DFT results

We ran r²SCAN+rVV10 on GaO2H(100) on top of Mg2Si(111) and found that its work of separation is 0.753 J/m², its shortest distance across is 2.04 Å and its interface dipole is -0.246 eV.